Q: What does optB88-vdW give for CaBiS2Br (C2/m)?
A: The computed minimum vertical band gap is 2.071 eV.

Q: What does r2SCAN+SOC give for Hf2W (I4/mmm)?
A: The electronic DOS in a window of about ±0.2 eV centered on the Fermi energy is 1.313 states/eV per atom and the mean Fermi velocity ⟨v_F⟩ is 3.464 10⁵ m/s.